HSE06 (relaxed in HSE06) predicts that H interstitial in an amorphous Ga-Zn mixed oxide (Ga:Zn = 5:1 by moles of metal) (remark: a learned potential made the glass; the activation energy is too high, to judge by measurements) has a std. dev. over samples of the long-range hopping barrier from the deepest site, charge +1 of 0.31 eV. DD-PBE0 gives V_O defect in amorphous In-Ga-Zn oxide, In/Ga/Zn = 1/3/2 (remark: a learned potential made the glass; not checked against measurements) a std. dev. over samples of the long-range hopping barrier from the deepest site, charge +2 of 0.21 eV. HSE06 (relaxed in HSE06) predicts that V_O in a-In2O3 (remark: a learned potential made the glass; not checked against measurements) has a std. dev. over samples of the long-range hopping barrier from the deepest site, charge +2 of 0.19 eV. HISS predicts that oxygen vacancy (V_O) in low-density amorphous InGaZnO4 (ρ = 5.24 g/cm³) (remark: a learned potential made the glass; not checked against measurements) has a std. dev. over samples of the long-range hopping barrier from the deepest site, charge +2 of 0.29 eV. DD-PBE0 gives amorphous indium gallium zinc oxide (In:Ga:Zn = 1:4:1 in atomic ratio) with interstitial hydrogen (remark: a learned potential made the glass; the activation energy is too high, to judge by measurements) a std. dev. over samples of the long-range hopping barrier from the deepest site, charge +1 of 0.13 eV. DFT-r2SCAN predicts that interstitial H in amorphous In-Ga-Zn oxide (In:Ga:Zn = 10:1:1) (remark: a learned potential made the glass; the activation energy is too high, to judge by measurements) has a std. dev. over samples of the long-range hopping barrier from the deepest site, charge +1 of 0.15 eV. HSE06 (relaxed in HSE06) predicts that amorphous indium gallium zinc oxide (In:Ga:Zn = 1:2:1 in atomic ratio) with interstitial hydrogen (remark: a learned potential made the glass; the activation energy is too high, to judge by measurements) has a std. dev. over samples of the long-range hopping barrier from the deepest site, charge +1 of 0.16 eV. DD-PBE0 gives oxygen vacancy in amorphous mixed In–Zn oxide, metal ratio In:Zn = 2:1 (remark: a learned potential made the glass; not checked against measurements) a std. dev. over samples of the long-range hopping barrier from the deepest site, charge +2 of 0.19 eV. DFT-HSE06 predicts that amorphous indium gallium zinc oxide (In:Ga:Zn = 4:2:3 in atomic ratio) with interstitial hydrogen (remark: a learned potential made the glass; the activation energy is too high, to judge by measurements) has a std. dev. over samples of the long-range hopping barrier from the deepest site, charge +1 of 0.19 eV. DFT-r2SCAN gives interstitial H in amorphous In-Ga-Zn oxide (In:Ga:Zn = 2:2:1) (remark: a learned potential made the glass; the activation energy is too high, to judge by measurements) a std. dev. over samples of the long-range hopping barrier from the deepest site, charge +1 of 0.05 eV. DD-PBE0 predicts that V_O defect in amorphous In-Ga-Zn oxide, In/Ga/Zn = 1/3/6 (remark: a learned potential made the glass; not checked against measurements) has a std. dev. over samples of the long-range hopping barrier from the deepest site, charge +2 of 0.34 eV. DFT-HSE06 gives H interstitial in an amorphous In-Ga mixed oxide (In:Ga = 2:1 by moles of metal) (remark: a learned potential made the glass; the activation energy is too high, to judge by measurements) a std. dev. over samples of the long-range hopping barrier from the deepest site, charge +1 of 0.12 eV.